According to harmonic transition-state theory on r2SCAN+rVV10//rev-vdW-DF2, the reaction Mo(N(CH3)2)2(NH2)* → Mo(HN(CH3)2)(N(CH3)2)(NH)* on Mo/N-terminated β-Mo2N(001) (remark: the same calculation in rev-vdW-DF2 missed its lab check on barriers) has a log10 of the forward rate constant in s⁻¹ at 200 °C of 1.9, a log10 of the forward rate constant in s⁻¹ at 300 °C of 3.8, a log10 of the forward rate constant in s⁻¹ at 400 °C of 5.1 and a log10(k_rev/s⁻¹) at 300 °C of 5.8. According to optB88-vdW//rev-vdW-DF2, the reaction CH2CC* + O* → CHCC* + OH* on Mo(111) (remark: not checked against measurements) has an energy of reaction with all species adsorbed separately of 0.63 eV. According to r2SCAN with semicore states, an In atom (bonded to 5 O at 2.04 to 2.18 Å) in amorphous In-Ga-Zn oxide (In:Ga:Zn = 3:1:2) (defect-free, quenched sample 5) (remark: such values missed their lab check, which had only other elements; a learned potential made the glass) has a C_Q (e²qQ/h) of ¹¹⁵In of -200 MHz. At the RPBE level, migration of the rhodium vacancy in cubic Rh (#225) (path: a nearest-neighbour hop) (remark: the same calculation in PBEsol missed its lab check) shows a ΔVm (> 0 if the migration barrier rises under compression) of 3.1 Å3, a rate of change of the diffusion barrier with equibiaxial tensile strain in the (111) plane, lowest value over orientations of -82 meV/%, a rate of change of the diffusion barrier with equibiaxial tensile strain in the (111) plane, highest value over orientations of -58 meV/%, a smallest signed change in migration barrier per unit tensile strain over all orientations, uniaxial stress along [100] of -119 meV/% and a largest (most positive) strain coefficient of the migration energy among orientations, under uniaxial tension along [100] of 31 meV/%. At the rev-vdW-DF2 level, CHCCH(a) → CHC(a) + CH(a) on the ruthenium (10-11) surface (remark: not checked against measurements) shows an energy of reaction with all species adsorbed separately of -0.75 eV. At the r²SCAN level, C replacing Ga at the coherent twin interface with (111) twin plane in cubic GaSb (#216) (a rotation twin, charge +1) shows a Bader charge of C at the site nearest the fault plane of -1.10 e, a nearest-neighbour distance of C at the site closest to the fault plane of 2.316 Å, a QTAIM charge of C at a site remote from the fault of -1.10 e and a dNN(C) far from the fault of 2.319 Å. At the r²SCAN level, an O atom (bonded to 3 In; 4.00 Å from the defect) at interstitial H (charge +1; as a hydroxyl; nearest metals Ga at 2.5 Å, Zn at 2.5 Å, Zn at 2.9 Å, In at 3.1 Å and In at 3.4 Å) in low-density amorphous InGaZnO4 (5.24 g/cm³) (remark: such values missed their lab check; a learned potential made the glass; the sign means little, as η is near 1) shows a NQCC C_Q for ¹⁷O of -4.92 MHz and a quadrupole asymmetry parameter η of 0.97. According to GGA-PBEsol, randomly located zirconium vacancy defects (V_Zr) in orthorhombic ZrSi2 (#63) (11.8 per 100 lattice sites, or 35% of the Zr sites) (remark: many defects may have changed form on relaxing; a cell changed shape, which a film might not allow) has a ρ of 4.25 g cm⁻³ and a volume change relative to the perfect crystal with the same number of lattice sites (uncertainty at least 0.5 percentage points) of -7.9 %. At the r2SCAN+rVV10 + harmonic transition-state theory on rescaled r2SCAN geometries and vibrations level, S migration by the interstitial mechanism in W (Im-3m) (remark: not checked against measurements; the barrier differs much at the rougher settings that chose the path; most of the impurity would be trapped at vacancies, so a measured diffusivity would be lower) shows a log10 diffusivity (m²/s, T = 100 °C) of -10.0, a log10 diffusivity (m²/s, T = 400 °C) of -8.7, a log10 diffusivity (m²/s, T = 800 °C) of -8.1, a diffusion Ea (local Arrhenius slope, 400 °C) of 0.21 eV and a base-10 logarithm of the Arrhenius prefactor for diffusion in m²/s at 400 °C of -7.1. According to r2SCAN ΔSCF, a-GaZnO (Ga:Zn = 1:2) (defect-free, quenched sample 2) (remark: such values missed their lab check; a learned potential made the glass) has a change in the average O 1s − Ga 2p binding energy difference relative to crystalline β-Ga2O3 of -0.19 eV and a change in mean BE(O 1s) − mean BE(Zn 2p) vs. crystalline ZnO of -0.35 eV. According to HSE, Ti on Hf's site next to interstitial O in monoclinic HfO2 (P21/c) (in its lowest form at each charge) (remark: not checked against measurements) has a minimum eigenvalue of the elastic dipole tensor P(q = -2), electron chemical potential at the VBM (positive for a defect that expands the host) of -10.0 eV, a middle eigenvalue of the elastic dipole tensor, charge state -2, EF at the valence band maximum (positive for lattice expansion) of -6.1 eV and a highest principal component of the elastic dipole tensor, P_max (charge state -2, Fermi level at the valence band maximum, positive for expansion of the host) of 2.3 eV. According to r2SCAN on HSE06 geometries, the point defect Cu_Ti in tetragonal TiSrO3 (#140) (charge -1, spin 1, about C1 symmetry, nucleus: O with 1 Ti at 1.88 Å, 1 Cu at 1.99 Å and 3 Sr at 2.65 to 2.73 Å, 1.99 Å from the atom with the most spin, mean of 3 alike) (remark: some of the distortion may be the host's own; in a test radical the isotropic part was over 25% off the all-electron value) has a ¹⁷O Fermi contact term of -30.3 MHz and an anisotropic part b of the ¹⁷O hyperfine interaction (A∥ = a_iso + 2b) of -10.6 MHz. At the RPBE + Boltzmann transport with electron-phonon scattering level, cubic Ba (#229) (remark: the same calculation in r2SCAN missed its lab check on Hall coefficients for a constant mean free path; the structure isn't fully relaxed) shows a 295 K ordinary Hall coeff. (low field, − for electrons, + for holes) of 17.9 ×10⁻¹⁰ m³/C and a phonon-limited Hall mobility μH at 295 K of 63 cm²/Vs. According to ωB97M-V//ωB97X-D3(BJ), the gas-phase dissociative electron attachment e⁻ + PH2(OiPr) → PH(OiPr) + H⁻ (remark: not checked against measurements) has a 0 K thermochemical limit for the reaction of 2.51 eV. According to LAK, trigonal Al2CaSi2 (#164) (r2SCAN structure) (remark: its Fermi surface is small, so slight doping could change this greatly) has a ballistic conductance per unit area across the (0001) plane of 0.00975 ×10¹⁵ S/m², a ballistic conductance per unit area across the (10-10) plane of 0.0173 ×10¹⁵ S/m², a ballistic conductance per unit area across the (11-20) plane of 0.0175 ×10¹⁵ S/m² and a ballistic conductance per unit area across the (10-11) plane of 0.0163 ×10¹⁵ S/m². According to r2SCAN+rVV10, Al/Ta co-substituted Pca2₁ Hf0.5Zr0.5O2 (Al on 6.25% of cation sites, Ta on 6.25% of cation sites) ((001) film at -2% biaxial strain, one quasi-random Hf14Zr14Al2Ta2O64 cell, single domain, axis 1 the long one and 3 along the polarization as counted from fluorite) (remark: not checked against measurements) has an e33 of -0.87 C/m2, an e31 of -1.26 C/m2, an e32 of -1.73 C/m2, an e15 of -0.18 C/m2 and an e24 of 0.70 C/m2.